hydroxylated monoclinic HfO2(001), with 7.6 bridging OH per nm², O atom (in CHO2; bonded to C; accepting 2 H bonds from O) of reacted HCOOH (split into CHO2 (on Hf) and H (on O)), coverage 0.95 per nm² by r2SCAN on r2SCAN+rVV10 geometries (remark: other products may be lower) → ground-state q_Bader(O) -1.23 e, QTAIM charge of O in the presence of the core hole, including the hole's charge -0.69 e, screening electrons gained by the adsorbate with the core hole (Bader count, which overstates charge transfer) 0.18